ReMo₂S₃Se₂Te in Cm, no. 8
functional: rVV10
remark: doubtful: the cell and its end members may not have kept one structure
energy of mixing from Mo3S3Se2Te and Re3S3Se2Te in the Cm structure: 24.34 meV/atom